Simulation summary

| Formula | Space group | System | Functional | Result |
|---|---|---|---|---|
| ScFeSi | Pnma, No. 62 | - | DFT (PBEsol) | volume 14.2 Å3/atom |
| ordered Ta0.5Nb0.5Pt7 | P-1, No. 2 | - | DFT (PBEsol) | volume 15.2 Å3/atom |
| Li2LaYS4 | I-4m2, No. 119 | - | DFT (r2SCAN) | volume 22.3 Å3/atom |
| Al5N3As2 | Cm | - | DFT (LDA) | electronic DOS in a window of about ±0.2 eV centered on the Fermi energy 0.068 states/eV per atom |
| LiHTe | Pmc21, No. 26 | +2.25% biaxial strain in the (100) plane | HSE06@PBE | calculated Eg 2.75 eV |
| barium bismuth tantalate (BaBi2Ta2O9) | I4/mmm, No. 139 | - | SCAN | E_f -2.55 eV/atom |
| V2ReS6 | Cm, No. 8 | on the lattice of Ta2ReS6 | r2SCAN+D3(BJ) | average nearest-neighbor distance 2.372 Å; ⟨d⟩ from the V site to its 6 NNs 2.371 Å |
| Ta3ZnN | Cmcm | at 4 GPa | SevenNet-l3i5 (machine-learned potential) | volume 14.3 Å3/atom |
| Ru2Ni3PtAl6 | P4/mmm, No. 123 | - | DFT (PBEsol) | E_f -0.72 eV/atom |
| Sr6Al2O | Fm-3m, No. 225 | on the lattice of Sr6In2O | r2SCAN+rVV10 | electronic DOS in a window of about ±0.2 eV centered on the Fermi energy 1.153 states/eV per atom |
| LiYBr4 | P2/m | -1% uniaxial strain along [010] | HSEsol | calculated Eg^dir 4.202 eV |
| Na2CdSiSe3Te | Cm, No. 8 | at 0.5 GPa | r2SCAN0 | calculated Eg^dir 3.214 eV |